compound  space group  theory  volume per atom [Å3/atom]
Sc4NiPt2Cu  R-3m  PBEsol  17
Mg₄Bi₂O  No. 139  MACE-MPA-0 (machine-learned potential)  20